Simulation summary

## amorphous In-Ga-O with In:Ga = 1:5, O atom (bonded to 3 Ga; 3.59 Å from the defect) at interstitial H (charge +1; as a hydroxyl; nearest metals Ga at 2.3 Å, Ga at 2.5 Å, In at 2.5 Å, Ga at 2.6 Å and Ga at 3.0 Å)
HSE06 on r2SCAN geometries results
remark: such values missed their lab check; a learned potential made the glass
quadrupole coupling C_Q of ¹⁷O: 5.25 MHz

## amorphous In-Zn-O with In:Zn = 1:5, O atom (bonded to 4 Zn; 2.70 Å from the defect) at an O vacancy holding one H (charge -1; as H on metal; the missing O was bonded to 1 In and 3 Zn; nearest metals Zn at 1.8 Å, Zn at 2.0 Å, Zn at 2.2 Å, In at 2.7 Å and Zn at 3.0 Å)
HSE06 on r2SCAN geometries results
remark: such values missed their lab check; a learned potential made the glass; it may ionize in a larger cell; metals trap two of the electrons, and in HSE06 such forms are almost never as stable as charge +1; includes a lasting rearrangement of the glass
quadrupole coupling C_Q of ¹⁷O: 4.02 MHz